[r²SCAN+D4] Ag3Te2 in P-3m1, trigonal: mean atomic volume = 24.2 Å3/atom
[PET-MAD-S 1.6 (machine-learned potential)] In4Al2PAs5 in P3m1, trigonal: mean atomic volume = 26.1 Å3/atom
[r2SCAN meta-GGA] BaSrCdF6 in Imm2: mean atomic volume = 16.2 Å3/atom
[DFT (PBEsol)] LaTa2Ge2 in I4/mmm, tetragonal: mean atomic volume = 20.1 Å3/atom
[r²SCAN+D3(BJ)-ATM] SrCuGa in P63/mmc, hexagonal: mean atomic volume = 23.4 Å3/atom
[DFT (PBEsol)] KMgN3O6 in R3, rhombohedral: mean atomic volume = 12.1 Å3/atom
[mBEEF] Ca2GeP2 in Cmc21, orthorhombic: mean atomic volume = 22.9 Å3/atom
[DFT (PBEsol)] CaCo2SiPb in I4mm, tetragonal: mean atomic volume = 17.5 Å3/atom